[r2SCAN with HSE06 band edges] ordered Mg₀.₅Cd₀.₂₅Zn₀.₂₅O (I4̄2m, #121), Mg-site vanadium (remark: further charges may be stable): 0–0 transition energy for electron capture starting from charge state +3 = 1.77 eV
[r2SCAN with HSE06 band edges] columbite MgNb₂O₆, Nb-site W (remark: further charges may be stable): no-phonon line energy for hole trapping by the defect in charge state 0 = 4.14 eV, lattice reorganization energy λ (h⁺ capture, initial q = 0) = 0.97 eV, ⟨ħω⟩ (h⁺ capture, initial q = 0) = 82 meV, lower-bound Huang-Rhys factor for capture of a hole by the defect with charge 0 = 11.9, classical barrier ΔE_b for non-radiative hole capture in the 0 charge state = 2.58 eV, emission peak energy for radiative hole capture in charge state 0 = 3.17 eV
[r2SCAN with HSE06 band edges] MgSeO₄ (Pnma, #62), O-site C, crystallographic site 8d, x/a = 0.12, y/b = 0.05, z/c = 0.33: 0–0 transition energy for electron capture starting from charge state +2 = 3.12 eV
[r2SCAN+rVV10 with HSE06 band edges] hexagonal antiperovskite Ba3SbN (P63/mmc), interstitial Ba: no-phonon line energy for hole trapping by the defect in charge state +1 = 0.80 eV, lattice reorganization energy λ (h⁺ capture, initial q = +1) = 0.23 eV, ⟨ħω⟩ (h⁺ capture, initial q = +1) = 28 meV, emission peak energy for radiative hole capture in charge state +1 = 0.57 eV, photoluminescence linewidth at room temperature for recombination of a valence-band hole with the defect in charge state +1 = 0.27 eV
[r2SCAN with HSE06 band edges] cubic BaF₂, interstitial Li atom (remark: further charges may be stable): no-phonon line energy for hole trapping by the defect in charge state 0 = 7.76 eV
[r2SCAN with HSE06 band edges] Ba3(AsO4)2 (R-3m), interstitial O (remark: further charges may be stable): 0–0 transition energy for electron capture starting from charge state 0 = 3.22 eV
[r2SCAN with HSE06 band edges] AlVO₄ (P1̄, #2), vanadium-on-Al antisite, 2i Wyckoff site with reduced coordinates (0.25, 0.8, 0.09): no-phonon line energy for hole trapping by the defect in charge state 0 = 2.56 eV, lattice reorganization energy λ (h⁺ capture, initial q = 0) = 0.58 eV, ⟨ħω⟩ (h⁺ capture, initial q = 0) = 99 meV, emission peak energy for radiative hole capture in charge state 0 = 1.98 eV, photoluminescence linewidth at room temperature for recombination of a valence-band hole with the defect in charge state 0 = 0.58 eV
[r2SCAN with HSE06 band edges] Li₇NbO₆ (R3, #146), Nb-site W (remark: The perfect crystal gains by a distortion that a defect or a carrier set off in another calculation, so it is probably unstable at 0 K, and these numbers are for the undistorted form): no-phonon line energy for hole trapping by the defect in charge state 0 = 4.04 eV, lattice reorganization energy λ (h⁺ capture, initial q = 0) = 1.09 eV, ⟨ħω⟩ (h⁺ capture, initial q = 0) = 88 meV, emission peak energy for radiative hole capture in charge state 0 = 2.95 eV, photoluminescence linewidth at room temperature for recombination of a valence-band hole with the defect in charge state 0 = 0.76 eV
[r2SCAN+rVV10 with HSE06 band edges] CdI2-type SnSe₂, Se-site N: no-phonon line energy for hole trapping by the defect in charge state -1 = 0.78 eV, lattice reorganization energy λ (h⁺ capture, initial q = -1) = 0.42 eV, ⟨ħω⟩ (h⁺ capture, initial q = -1) = 19 meV, lower-bound Huang-Rhys factor for capture of a hole by the defect with charge -1 = 21.9, classical barrier ΔE_b for non-radiative hole capture in the -1 charge state = 0.07 eV
[r2SCAN with HSE06 band edges] Ba₂NH (R3̄m, #166), Ba-site Fe: 0–0 transition energy for electron capture starting from charge state +4 = 1.05 eV, Franck-Condon shift d_FC for capture of an electron by a center of charge +4 = 0.56 eV, mean phonon energy of the q → q − 1 electron-capture transition with q = +4 = 72 meV, Huang–Rhys factor S (lower bound, electron capture, q = +4) = 7.8, classical NMP barrier (e⁻ capture, initial charge state +4) = 0.11 eV
[r2SCAN with HSE06 band edges] monoclinic AlNbO₄, Nb-on-Al antisite (remark: further charges may be stable): no-phonon line energy for hole trapping by the defect in charge state +1 = 3.80 eV, lattice reorganization energy λ (h⁺ capture, initial q = +1) = 0.60 eV, ⟨ħω⟩ (h⁺ capture, initial q = +1) = 94 meV, lower-bound Huang-Rhys factor for capture of a hole by the defect with charge +1 = 6.4, classical barrier ΔE_b for non-radiative hole capture in the +1 charge state = 4.25 eV, emission peak energy for radiative hole capture in charge state +1 = 3.20 eV
[r2SCAN with HSE06 band edges] CsNbB₂O₆ (Pmn2₁, #31), Nb-site W: no-phonon line energy for hole trapping by the defect in charge state 0 = 4.11 eV